Calculated properties

According to hybrid DFT (HSE06), Cs₅F₂H₄K (space group C2/m) has an elastic Debye temperature of 165.4 K.

At the r2SCAN+rVV10 level, a neutral Cu interstitial in TiMoSeTe3 (space group P-1) (24-atom cell, from the pure elements) shows a formation energy of 0.12 eV.

According to DFT (LDA), Ni₇Ti₆ (space group R3̄m) has a density of states within about 0.4 eV of the Fermi level of 1.161 states/eV per atom.

At the DFT-PBEsol level, Ga on the Hg site (site 1 of 3) in Cd₃Hg₃MgS₇ (space group P1) (1 in 6) shows a substitution energy of -0.57 eV.

At the DFT-PBEsol level, Mo on the Cu site in chalcopyrite BCuS₂ (1 in 10) shows a net spin moment of the cell of 1 μB and a largest spin moment on one atom of 0.368 μB.

According to hybrid DFT (HSE06), a neutral N vacancy defect (site 2 of 2) in C₃In₂N₃Zr₈ (space group P3̄m1) (48-atom cell) has a density of states within about 0.4 eV of the Fermi level of 0.263 states/eV per atom.

At the DFT (r2SCAN) level, a neutral Mg vacancy defect in Mg₂Te₇Zn₅ (space group Imm2) (28-atom cell) (remark: doubtful) shows a net spin moment of the cell of 0.081 μB.

At the hybrid DFT (HSE06) level, Hg4Mg8TeS7Se4 (space group P3m1) shows a calculated band gap of 1.57 eV.

At the hybrid DFT (HSE06) level, a (100) slab of AuGa₂Pt₂ (space group P4/mbm) (7.4 Å film) shows a density of states within about 0.2 eV of the Fermi level of 0.276 states/eV per atom.

According to hybrid DFT (HSE06), Lu₄O₃S₅ (space group Cm) has a volume of 19.0 Å³ per atom.

At the TASK level, a slab cut parallel to the (112̄0) plane of AlPSZn (about 13 Å thick (on the ordered crystal's own axes), with As for the outermost P) shows an electron affinity of 3.47 eV.

At the PET-OMat-S (machine-learned potential) level, Cr15Sb (space group Cm) (middle pair) (remark: doubtful: the cell, or its vacuum, may be too small for this result) shows an interaction energy of the pair (negative for attraction) of -0.764 eV.

According to EAM (force field), Co₂Cu₃Ni₂ (space group R3̄m) (remark: without LO-TO splitting) has a highest zone-center phonon of 308 cm⁻¹.

At the GAM level, Br on the Te site in MgPd₇Te₂ (space group Fmmm) (1 in 6) (remark: doubtful: it includes the strain energy of another functional's geometry) shows a substitution energy of 0.73 eV.

At the DFT (LDA) level, Cd on the Cu site in CuS₄Sn₂ (space group I4₁/amd) (1 in 4) (remark: doubtful: it includes the strain energy of another functional's geometry) shows a substitution energy of 0.03 eV.

According to DD-RSH-CAM, Ag₂Ga₂SSe₃ (space group C2) has a calculated widest gap near the Fermi level of 2.083 eV and a calculated gap between filled and empty levels of 2.083 eV.

According to DFT (r2SCAN), Si on the Al site (next to 4 N) in Al₅AsN₄ (space group Cm) (1 in 15) has a substitution energy of 1.78 eV.

At the DFT-PBEsol level, a neutral Pd antisite on the La site in Ga₄IrLa₂Pd₃ (space group P4̄m2) (30-atom cell) shows a density of states within about 0.4 eV of the Fermi level of 0.559 states/eV per atom.

According to DFT-PBEsol, AgCl₆Fr₂Sc (space group Fm3̄m) has a formation energy of -1.81 eV per atom.

According to BEEF-vdW, a neutral Cu vacancy (next to 1 Au and 11 Cu) in AuCu4 (space group Immm) (35-atom cell) has a density of states within about 0.4 eV of the Fermi level of 0.291 states/eV per atom.

According to DFT-PBEsol, CoF₆K₂ (space group Fm3̄m) (remark: doubtful) has a formation energy of -2.29 eV per atom.

According to PET-OMat-S (machine-learned potential), Sb on the P site in BaO₈P₂Sc (space group P3̄m1) (1 in 6) has a substitution energy of 5.37 eV.

At the AM05 level, a neutral native Ru interstitial in CoO₆RuSr (space group P312) (27-atom cell) (remark: doubtful: the moment doesn't fit the electron count, so bands are partly filled on this k-mesh) shows a net spin moment of the cell of 2.856 μB and a largest spin moment on one atom of 1.290 μB.

According to BEEF-vdW, CuNbTi (space group P4/nmm) has a density of states within about 0.4 eV of the Fermi level of 0.911 states/eV per atom.

At the MS0 level, Au on the Pd site in BaGa₂LaPd₂ (space group P3̄m1) (1 in 8) (remark: doubtful: it includes the strain energy of another functional's geometry) shows a substitution energy of -0.11 eV.

At the DFT (LDA) level, Sr substituting for Zr (8-fold site) in Zr3GeO8 (space group I-42m) (1 in 6) shows a net spin moment of the cell of 1.998 μB and a largest spin moment on one atom of 0.241 μB.

At the r2SCAN+rVV10 level, BF₅Ni (space group C2/c) (remark: not the ground state) shows a largest spin moment on one atom of 1.765 μB.

According to PBEsol+SOC, a (010) slab of SiU (space group Pnma) (3.5 Å film) has a work function of 4.51 eV.

At the hybrid DFT (HSE06) level, Zn on the Fe site in FeNb₂V₃ (space group R3̄m) (1 in 4) shows a density of states within about 0.4 eV of the Fermi level of 0.529 states/eV per atom.

According to DFT-PBEsol, Ag on the Sn site in O₇Sn₂Sr₃ (space group Cmcm) (1 in 8) has a net spin moment of the cell of 1 μB and a largest spin moment on one atom of 0.315 μB.

According to HISS, C₃Nb₃Ti (space group R3m) has a density of states within about 0.4 eV of the Fermi level of 0.402 states/eV per atom.

According to HSE12s, a neutral Ag-on-Cu antisite in AgCuGa (space group P-6m2) (36-atom cell) (remark: doubtful) has a density of states within about 0.4 eV of the Fermi level of 0.249 states/eV per atom.